[r²SCAN+rVV10] (100) HfF₄, ligand transfer F* + Zn(C2H5)2 → C2H5* + ZnF(C2H5), which hands C2H5 to a top Hf atom (originally bonded to 6 F), 1.52 nm² surface cell: C-Hf distance of the newly formed bond in the product = 2.15 angstrom